Computed values

Q: What does DFT (r2SCAN) give for Pca2_1 ZrO2:Y with 6.25% Y on the cation sublattice and 1.56% compensating plus 1.56% uncompensated V_O on the O sublattice (cell relaxed to zero stress, single Zr30Y2O62 SQS, all units switched together through Pbcm, oxygen penetrating the cation planes) (remark: the same calculation in r2SCAN+rVV10 missed its lab check; real films switch at far lower fields)?
A: The homogeneous-switching coercive field from the path's steepest slope, forward is 15.5 MV/cm and the ideal coercive field from the steepest point of the switching energy profile, backward is 14.2 MV/cm.

Task: estimate the r²SCAN+rVV10 result for the reaction SiH2Cl* → SiHCl* + H* (decomposition of an adsorbed fragment; the group's H moves to a surface Si atom that is three or more bonds from its site, and its Si atom bonds to a surface C atom that is two bonds from its site) at the two atoms of one dimer (Si-SiH2Cl and Si-Cl) on otherwise clean Si(001)-2×1 with one C atom substituted at the nearest equivalent top-layer site that is not bonded to the site (2.36 nm² surface cell) (remark: this method missed its lab check on barriers; a lower path may exist; the reference surface relaxed to a lower form).
Answer: activation energy 1.49 eV and reverse barrier height Eb,rev 1.93 eV

Task: estimate the PBE0-D3(BJ) result for gaseous ZnI.
Answer: magnitude of the dipole moment 2.27 D, HOMO energy level -6.36 eV, theoretical energy difference between the LUMO and the HOMO 2.77 eV, zero-point vibrational energy (ZPVE) 1.3 kJ mol⁻¹, S⦵(298 K) 264 J/(mol K) and strongest infrared absorption peak, harmonic wavenumber 217 cm-1

Q: What does PBEsol on r²SCAN+rVV10 geometries give for a free-standing wurtzite (P6_3mc) AlN(0001) slab with 6 cation layers (OH⁻/H⁺ adsorbed on the positive/negative polar surface, 2 of each per 2×2 supercell of area 33 Å²) (remark: not checked against measurements; unsure, as the film's gap is nearly or fully closed in r2SCAN+rVV10; includes the effect of the field from its faces' net charge)?
A: The surface excess energy per unit area relative to the parent crystal and gaseous H2O at 0 K, averaged over both sides is 0.889 J/m2, the relative energy (bulk P63mc wurtzite plus free H2O at 0 K set to zero) is 154.1 meV per cation and the ΔE per surface charge pair added by H2O uptake, vs. the bare slab (negative if favorable) is -5.664 eV.

Task: estimate the r²SCAN on r²SCAN+rVV10 geometries result for an O atom (bonded to C, and to 2 Mo of the surface) of intact adsorbed EtCOOH on Mo(110)-(2×1) with 0.5 ML of O in threefold hollow sites (coverage = 0.89/nm2).
Answer: Bader effective charge of oxygen in the ground state -1.27 e, Bader charge of O with the core hole (hole charge included) -0.79 e and gain in QTAIM electron population of the adsorbate due to the core hole (exaggerates the charge transfer) 0.58

Task: estimate the HSE06 on r²SCAN geometries result for an H atom (neighbours Ga at 1.77 Å (which has 4 O), Ga at 1.94 Å (4 O); nearest O at 1.54 and 2.28 Å) at interstitial H (charge 0; as H on metal; nearest metals Ga at 1.8 Å, Ga at 1.9 Å, Ga at 2.4 Å, Ga at 2.9 Å and Ga at 3.0 Å) in amorphous Ga2O3 (remark: a learned potential made the glass; the structure isn't a minimum in HSE06; this form is never the stable one in HSE06).
Answer: A_iso(¹H) 841 MHz, principal ¹H hyperfine coupling constant of least magnitude 832 MHz, ¹H hyperfine coupling tensor principal component (intermediate in magnitude) 838 MHz and principal value of A(¹H) with the largest magnitude 853 MHz

Task: estimate the r²SCAN-D4//ωB97X-D3(BJ) result for the gas-phase dissociative ionization e⁻ + RuCp(allyl)(CO) → Ru(allyl)(CO)⁺ + Cp + 2 e⁻ (remark: not checked against measurements).
Answer: reaction threshold energy from thermochemistry at 0 K 11.17 eV

Task: estimate the DFT (r2SCAN) result for Ag solute at the Σ9 (111)/(-1-15)[1-10] asymmetric tilt GB in fcc Cu (segregation site: most open Cu, boundary area per solute atom = 1.00 nm²) (remark: this method missed its lab check).
Answer: E_seg relative to a substitutional site in bulk Cu (negative if bound) -0.44 eV

Task: estimate the DFT (r2SCAN) result for InP (F-43m) with Se on 3.7% of the P sites (7.3×10²⁰ cm⁻³) (periodic array of neutral dopants, at the undoped r2SCAN+rVV10 lattice, no spin-orbit coupling) (remark: not checked against measurements).
Answer: free-electron count per dopant 1

Task: estimate the DFT (r2SCAN) result for an O atom (bonded to 1 In and 3 Zn; 3.02 Å from the defect) at interstitial H (charge -1; as H on metal; nearest metals Ga at 1.6 Å, In at 2.5 Å, In at 2.5 Å, Zn at 2.6 Å and Ga at 2.6 Å) in underdense amorphous InGaZnO4 of density 5.53 g/cm³ (remark: such values missed their lab check; a learned potential made the glass; usually not the lowest form at this charge).
Answer: ¹⁷O NMR quadrupolar coupling parameter C_Q 2.54 MHz and asymmetry parameter of the nuclear quadrupole interaction 0.24

Task: estimate the a mean-field microkinetic model on optB88-vdW//rev-vdW-DF2 (worse than guessing on published processes) result for thermal ALD of RuAl on Al-terminated RuAl(100) from Ru(chd)(CO)3, then Al(CH3)2Cl, then H2 (doses: 10 Pa for 2 s then 100 Pa for 10 s then 100 Pa for 10 s, with 5 s purges, chd: 1,3-cyclohexadiene) (remark: this model missed its lab check; growth from the precursor alone may be false; the model has no sink for the precursor's carbon, so any that stays limits growth; no growth of RuAl, with solid Al2O3 favoured; that may be false, as this functional puts deposition too far uphill; not yet steady).
Answer: net growth per cycle of aluminum at a deposition temperature of 200 °C 0.022 atoms/nm² and net growth per cycle of ruthenium at a deposition temperature of 200 °C 0.00 atoms/nm²

Q: What does r²SCAN+rVV10//rev-vdW-DF2 give for IrO(acac)* → Ir(acac)* + O* on the Ir(211) surface (acac: acetylacetonate) (remark: this method puts whole depositions too far uphill)?
A: The reaction energy at infinite separation of the adsorbed species is -0.45 eV.

Task: estimate the ωB97M-V//ωB97X-D3(BJ) result for the gas-phase dissociation ScH(vinyl)2⁺ (rearranged) → Sc(vinyl)2 + H⁺ (remark: not checked against measurements).
Answer: ΔE of dissociation at 0 K 10.79 eV

Task: estimate the rev-vdW-DF2 result for the reaction RuCp2* → Ru(cyclo[CCHCHCHCH])(Cp)* + H* on Ru(0001) precovered with 10.1 O per nm² (1.59 nm² cell) (remark: this method missed its lab check on clean surfaces' barriers; includes a transfer of charge that depends on the cell, and is probably overstated; the barrier may be too low, as DFT didn't follow the whole path).
Answer: barrier height from the adsorbed reactant to the transition state 0.13 eV

Task: estimate the transition-state theory on r²SCAN+rVV10 result for the reaction Ru(tmm)(CO)3 → Ru(tmm)(CO)2* + CO (Ru(tmm)(CO)3 = tricarbonyl(trimethylenemethane)ruthenium) at a full inhibitor layer of 3-hexyne (bound by hexyne + H* → C6H11*; 2.7 per nm²) on amorphous TiO2 surface bearing 4.1 OH groups per nm² (lateral cell area 1.46 nm², under 10 Pa of gas) (remark: not checked against measurements; no saddle was found; one patch of a glass that a learned potential made; the products lie above the transition state; with estimated vibrations).
Answer: log10 of the reactive sticking coefficient at 250 °C -23.0

Task: estimate the transition-state theory on r²SCAN+rVV10 result for the reaction Hf(NO3)4 → HfN4O12* (with its ring open) at a full inhibitor layer of aniline (bound by aniline → C6H6N* + ½ H2; 2.0 per nm²), less one molecule per cell, on W(110) (clean surface) (lateral cell area 1.48 nm², under 10 Pa of gas) (remark: not checked against measurements; an upper limit; with estimated vibrations).
Answer: log10 of the reactive sticking coefficient at 250 °C 0.0